DFT results

[PET-OMat, by classical dynamics] Ba2SrUO6 (space group Fm-3m), temperature: 2400: mean linear thermal expansion from 300 K to 2400 K in dynamics under a universal potential = 15.6 10⁻⁶/K